Simulation summary

reaction Ir(MeCp)(cod)* → Ir(MeCp)* + cod* on Ir(100), cod: 1,5-cyclooctadiene by harmonic transition-state theory on optB88-vdW//rev-vdW-DF2 (remark: the same calculation in rev-vdW-DF2 missed its lab check on barriers; the path may rise further; only an estimate, as no saddle converged) → log10 of the forward rate constant in s⁻¹ (200 °C) -2.1, log10 of the forward rate constant in s⁻¹ (300 °C) 0.6, log10 of the forward rate constant in s⁻¹ (400 °C) 2.5, log10 of the backward rate constant in s⁻¹ (300 °C, per site at unit coverages) -30.1, log10 of the reaction probability per collision from the gas (300 °C) -2.5
BiSbTe3 (space group P2/m), F-for-Te substitution, ordered alloy, 1e site, 2 Sb + 4 Bi neighbours at a mean 3.23 Å by DD-RSH-CAM (remark: an unsure finite-size correction; spin-orbit coupling matters here, and is left out; a charge may not be stable; this method missed its lab check) → transition level above valence band (+1/-1) 0.38 eV, transition level below conduction band (+1/-1) 0.09 eV
Al(CH3)2Cl* → Al(CH3)2* + Cl* over Al-terminated Al3Ta(110) in the presence of 8.6 CH3O per nm², A = 1.4 nm² by optB88-vdW//rev-vdW-DF2 (remark: the same calculation in rev-vdW-DF2 missed its lab check on clean surfaces' barriers; the layer has a lower arrangement that the search missed; the saddle has no imaginary mode on a rigid slab; the surface itself rearranges; the layer rearranges into a higher form than its reference, and a lower one may exist) → energy of the transition state relative to the gas-phase reactant 1.36 eV
hydroxyl-covered α-Al2O3(0001) surface bearing 15.3 bridging OH groups nm⁻², reaction O-H* + Si(OEt)4 → O-Si(OEt)3* + EtOH (first ligand exchange), surface supercell of 1.37 nm² by RPBE//r²SCAN+rVV10 (remark: r2SCAN+rVV10 missed its lab check on barriers; a lower path may exist) → activation barrier (largest rise from a minimum to a saddle) 1.66 eV, reverse barrier (largest rise from a minimum to a saddle) 1.48 eV
InGaZnO4 in the amorphous phase, O atom (bonded to 2 In and 2 Zn; to 3 In without the defect; 2.61 Å from the defect) at an O vacancy with one H 2.3 Å away (charge -1; as H on metal; the missing O was bonded to 3 In and 1 Ga; the metals nearest to the vacant site are In at 1.9 Å, In at 1.9 Å, Ga at 2.1 Å, In at 2.6 Å and Ga at 3.6 Å) by r2SCAN meta-GGA (remark: such values missed their lab check; a learned potential made the glass; it may ionize in a larger cell; metals trap two of the electrons, and in HSE06 such forms are almost never as stable as charge +1) → quadrupole coupling C_Q of ¹⁷O 5.30 MHz, field-gradient asymmetry η 0.39
H-terminated Si0.5Ge0.5(100)-(2×1) with one H per dimer atom, etch step (*Ge)(*Si)(*SiH)GeH + H2O2(g) → (*Ge)(*SiH)GeH(OH) + *Si(OH) (H2O2 breaking the Ge-Si back bond), at the reacting Ge, whose initial neighbours H, Si, Si and Ge sit at 1.54, 2.40, 2.46 and 2.44 Å, with cleavage of the 2.40 Å bond, lateral cell area 1.22 nm² by rev-vdW-DF2//r²SCAN+rVV10 (remark: not checked against measurements; one random arrangement of the alloy) → reaction energy (from the separated reactants to the product) -3.40 eV
amorphous oxide with a metal composition of In:Ga:Zn = 3:1:1, O atom (bonded to 3 In at 2.04 to 2.23 Å), undefected host, quenched structure no. 6 by LAK on r²SCAN geometries (remark: such values missed their lab check; a learned potential made the glass) → quadrupole coupling C_Q of ¹⁷O 5.77 MHz
amorphous GaZnO_x (Ga/Zn = 1/1), O atom (bonded to 3 Ga; 2.95 Å from the defect) at an O vacancy (charge +2; the missing O was bonded to 1 Ga and 2 Zn; nearest metals Zn at 2.5 Å, Zn at 2.5 Å, Ga at 2.8 Å, Ga at 3.1 Å and Ga at 3.4 Å) by r2SCAN meta-GGA (remark: not checked against measurements; a learned potential made the glass; includes a lasting rearrangement of the glass; without the cell's charged background, about 0.2 eV higher per unit of positive charge; with the core hole its sign may differ) → initial-state O 1s binding-energy shift (relative to its element's mean in the defect-free film) 0.49 eV, initial-state O 1s binding-energy shift (relative to the same atom without the defect) 0.28 eV
Ta2O5 glass, reaction Ta-O + H2S → Ta-SH + H-O of one molecule with one Ta-O bond, single 1.84 Å bond picked for low TS energy, attacked Ta 6-fold coordinated by O, leaving O 2-fold coordinated by Ta, bond angle at that O 141° by r²SCAN+rVV10 (remark: a learned potential made the glass; other bonds change too; the attacked bond doesn't fully break) → zero-point correction to the reaction energy (from the free gas and the empty glass) 0.18 eV
the reaction Ru(acac)2(CO)2* + H* → Ru(acac)(CO)2* + Hacac* on Ru(10-11), Hacac: acetylacetone (enol), acac: acetylacetonate by harmonic transition-state theory on r²SCAN+rVV10//rev-vdW-DF2 (remark: the same calculation in rev-vdW-DF2 missed its lab check on barriers; the path may rise further; the barrier may be far too high, as the path may not begin at the reactant's lowest pose; only an estimate, as no saddle converged) → log10 of the forward rate constant in s⁻¹ (200 °C, per site at unit coverages) -7.2, log10 of the forward rate constant in s⁻¹ (300 °C, per site at unit coverages) -3.5, log10 of the forward rate constant in s⁻¹ (400 °C, per site at unit coverages) -0.9, log10 of the backward rate constant in s⁻¹ (300 °C, per site at unit coverages) -4.8
aluminium nitride, Zn-for-Al substitution, charge +1, spin 1, about Cs symmetry, nucleus: Zn with 4 N at 1.92 to 2.15 Å, part of the defect, 2.12 Å from the atom with the most spin by PBEsol on HSE06 geometries (remark: the isotropic part lacks core polarization) → isotropic ⁶⁷Zn hyperfine coupling a -21.5 MHz, axial ⁶⁷Zn hyperfine coupling b (A∥ = a + 2b) -1.32 MHz
initially bare monoclinic WO3(001), after adsorbing 2.8 HBr per nm², 1.08 nm² cell by r²SCAN+rVV10 (remark: from a provisional projection) → mean H-O ICOHP (added H bonded to 1 O) -8.82 eV, mean H-O bond order ICOBI (added H bonded to 1 O) 0.71
amorphous In2O3, In atom (bonded to 6 O; 2.63 Å from the defect) at interstitial H (charge -1; as a hydroxyl; nearest metals In at 2.5 Å, In at 2.6 Å, In at 2.8 Å, In at 2.8 Å and In at 3.0 Å) by r2SCAN meta-GGA (remark: not checked against measurements; a learned potential made the glass; it may ionize in a larger cell; metals trap two of the electrons, and in HSE06 such forms are almost never as stable as charge +1; includes a lasting rearrangement of the glass; without the cell's charged background, about 0.2 eV higher per unit of positive charge; with the core hole its sign may differ) → initial-state In 1s binding-energy shift (relative to its element's mean in the defect-free film) -0.21 eV, initial-state In 1s binding-energy shift (relative to the same atom without the defect) 0.08 eV
H/Si(001)-(2×1) (fully covered apart from the reacting sites), band of the wag of SiH2 bonded to Ge and Si (one mode per cell) at the reacting site after the step Si2H6(g) → Si2H5* + H* (at the two atoms of one dimer (bare Si and bare Ge)), simulation cell of 2.4 nm² by r²SCAN+rVV10 (remark: not checked against measurements; the product may have lower forms) → infrared intensity (per cell, field normal to the surface) 45 km/mol
V_O near the a-ZrO2/a-Al2O3 interface, a-ZrO2 side, 2.0 Å from interface 1, site with 3 Zr nearest neighbors by HISS (remark: one site in one model; the glass itself may hold the carrier; the defect moves or rebonds away from this site; not converged with the cell's size; a lower structure may be missing; the same calculation in HSE06 missed its lab check) → transition level above valence band of amorphous ZrO2 (+2/0) 4.90 eV
H transfer to the surface (SiH3CH3* → SiH2CH3* + H*) on the Si-terminated Mo3Si(110) slab with a preadsorbed Cl layer of 8.9 atoms nm⁻², A = 1.35 nm² by optB88-vdW//rev-vdW-DF2 (remark: the same calculation in rev-vdW-DF2 missed its lab check on clean surfaces' barriers; the layer rearranges into a higher form than its reference, and a lower one may exist; only an estimate, as no saddle converged; it binds differently on the clean surface) → energy of the transition state less that on the clean surface, both relative to the gas 1.77 eV
Si(001)–SiO2 interface model 4, O atom (bonded to 2 Si at 1.61 to 1.62 Å with an angle of 138°; 2.0 Å from the defect's centre; 3.5 Å into the amorphous SiO2 from the interface) at a Si dangling bond (backed by three O) with added F (charge 0; 2.6 Å into the amorphous SiO2 from the interface) in a stack by HSE06 ΔSCF (remark: atoms' shifts narrowly missed their lab check; one small model of the interface) → core-level O 1s binding-energy shift (relative to the same atom without the defect) 0.32 eV
one N2 molecule on free-standing monolayer 1H-MoS2 with a hole of one ring (three Mo and three S columns), chemisorbed by HSE06-D3(BJ) on r²SCAN+rVV10 geometries (remark: one such state, which may not be the lowest) → size of the largest atomic moment that opposes the main one (in its PAW sphere) 0.81 μB, size of the largest atomic moment (in its PAW sphere) 0.81 μB, calculated gap between the filled and empty levels at Γ (in a periodic sheet of 72 atoms) 0.93 eV
inward diffusion of H at the N-terminated ε-TaN(10-11) surface, 1.2 H atoms/nm², from its most stable site on the surface to that up to 2.15 Å deep, no tunneling by rev-vdW-DF2 + harmonic transition-state theory (remark: not checked against measurements) → log10 of the rate constant in s⁻¹ (200 °C) -1.6, log10 of the rate constant in s⁻¹ (300 °C) 0.9, log10 of the rate constant in s⁻¹ (400 °C) 2.8
gallium monoarsenide, N-for-As substitution complexed with a Se-for-As substitution, charge 0, spin 1/2, about Cs symmetry, nucleus: N with 4 Ga at 2.04 to 2.07 Å, part of the defect, 2.04 Å from the atom with the most spin by HSE06 hybrid DFT (remark: this charge is never the stable one; the cell is far too small for this state) → principal ¹⁴N hyperfine value (smallest in size) 154 MHz, principal ¹⁴N hyperfine value (middle in size) 154 MHz, principal ¹⁴N hyperfine value (largest in size) 155 MHz, core-polarization part of the isotropic ¹⁴N hyperfine coupling 3.93 MHz
baddeleyite-type hafnium(IV) oxide, C-for-O substitution complexed with a Mg-for-Hf substitution, charge -1, spin 1/2, on the O site with 3 Hf at a mean 2.08 Å, about C1 symmetry, nucleus: Hf with 6 O at 2.08 to 2.31 Å and 1 C at 2.21 Å, 2.21 Å from the atom with the most spin by HSE06 hybrid DFT (remark: this charge is never the stable one; the isotropic part lacks core polarization) → principal ¹⁷⁷Hf hyperfine value (smallest in size) 16.0 MHz, principal ¹⁷⁷Hf hyperfine value (middle in size) 16.7 MHz, principal ¹⁷⁷Hf hyperfine value (largest in size) 21.9 MHz
single P atom on a pristine freestanding 1H-MoS2 monolayer by HSE06-D3(BJ) on r²SCAN+rVV10 geometries (remark: r2SCAN+rVV10 missed the one such barrier measured; partly strain, at r2SCAN+rVV10's lattice constant) → energy relative to the free atom (at the transition state for passing through) 1.46 eV
gallium mononitride, Al-for-Ga substitution complexed with a Be-for-Ga substitution, total magnetic moment 1 μB for q = 0 and 0 μB for q = -1 by HISS (remark: from an extrapolated curve; such barriers missed their lab check, and real ones can be far lower) → Marcus capture barrier (electron capture at charge 0) 0.69 eV, classical capture barrier from the configuration-coordinate curves (hole capture at charge -1) 0.04 eV, Marcus capture barrier (hole capture at charge -1) 0.02 eV
tantalum monoarsenide (space group I4_1md), unsupported Ø 1.62 nm nanowire with [110] axial orientation, made, 58 atoms per unit cell, composition Ta29As29, T = 300 K, transport along the wire axis, projected onto atomic spheres by r2SCAN meta-GGA (remark: partly reconstructed from the ideal cut; a lower structure may have been missed) → share of the ballistic conductance (on the undercoordinated atoms) 59.0 %
clean anatase TiO2(101) surface, Cl atom (in ClF2; bonded to 2 F, and to O of the surface) of reacted ClF3 (split into ClF2 (on O) and F (on Ti)), coverage 0.86 × 10¹⁴ cm⁻² by r²SCAN ΔSCF on r²SCAN+rVV10 geometries (remark: not checked against measurements; other products may be lower; less sure, as electrons probably drifted into a level that the hole pulls down) → core-level Cl 2p3/2 binding-energy shift (relative to Cl bonded to 3 F in gaseous ClF3) -3.13 eV, final-state (screening) part of the Cl 2p3/2 shift (relative to Cl bonded to 3 F in gaseous ClF3) -2.64 eV
hydroxylated wurtzite ZnO(10-10), with 3.0 terminal OH, 3.0 bridging OH and 3.0 H2O per nm², surface O atom (bonded to H and 3 Zn; donating an H bond to O; 1.8 Å below the adsorbate-free surface's top heavy atom) beside reacted hexafluoroacetylacetone (enol) (split into C5HF6O2 (on Zn) and H (on O)), coverage 0.75 per nm² by PBEsol ΔSCF on r²SCAN+rVV10 geometries (remark: its lab check passed, but had no case like this; other products may be lower) → core-level O 1s binding energy (from the vacuum level of the adsorbate-free surface, calibrated to one measured line) 536.63 eV, core-level O 1s binding-energy shift (relative to the substrate's own line) 1.58 eV
dimerized Ge(100)-(2×1) with one terminal Ge-H bond per dimer atom, etch step (*Ge)2(*GeH)Ge(OH) + HF(g) → (*Ge)2GeF(OH) + *GeH2 (HF breaking the Ge-Ge dimer bond), in-plane cell area of 1.28 nm² by RPBE//r²SCAN+rVV10 (remark: r2SCAN+rVV10 missed its lab check on barriers) → activation barrier (from the adsorbed state) 1.42 eV, transition-state energy (relative to the separated reactants) 1.11 eV, reverse barrier 1.26 eV
TiSi (space group Pnma), Zn migration by the interstitial mechanism, axes b < c < a by PBEsol on r²SCAN geometries (remark: not checked against measurements) → migration barrier (along [010]) 2.10 eV, migration barrier (in all three dimensions) 2.49 eV, solution energy at the highest saddle (against bulk Zn) 5.72 eV
c-boron monoarsenide, Si-for-B substitution complexed with a H interstitial defect, charge 0, C3v symmetry, local vibrational mode: the 2nd highest of 4, a bend or wag of H across its bond to Si, 2-fold degenerate by HSE06 at r²SCAN's lattice → harmonic wavenumber (64-site cell, one k-point) 1124 cm-1
wurtzite-phase Al0.67Sc0.33N (0001) layer between two grounded Ti-terminated TiN (111) contacts, 8 cation planes thick, ordered alloy with zigzag chains of the rarer cation, rock-salt TiN strained to fit the film, abrupt single-domain model, with Pt in place of the metal of the electrode's first plane at its top interface, at the top electrode by PBEsol with a finer k-mesh on r²SCAN+rVV10 geometries (remark: the same calculation in r2SCAN+rVV10 missed its lab check; the electrode is strained by up to 5.6%; an electrode reconstructed; includes any change in the interface's bonding) → change in the electron barrier on polarization switching (pointing away from the electrode minus toward it) -0.54 eV
amorphous InZnO_x (In/Zn = 1/2), Zn atom (bonded to 4 O at 1.92 to 2.02 Å), undefected host, quenched structure no. 7 by LAK on r²SCAN geometries (remark: such values missed their lab check; a learned potential made the glass) → quadrupole coupling C_Q of ⁶⁷Zn -14.3 MHz
free-standing ZrO2 slab (parent phase: polar orthorhombic Pca21, orientation: (001), cation layers: 6), polar axis along c, 1×2 cell, F⁻ adsorption on the positive face and F-for-O substitution on the negative face, 1 of each per 53 Å² cell by HSE06 on r²SCAN+rVV10 geometries (remark: not checked against measurements; includes the effect of the field from its faces' net charge; rough, as the bare film leaves this phase) → energy change from the bare film (per pair of charges put on the faces, taking up HF and giving off H2O, negative if favorable) -0.366 eV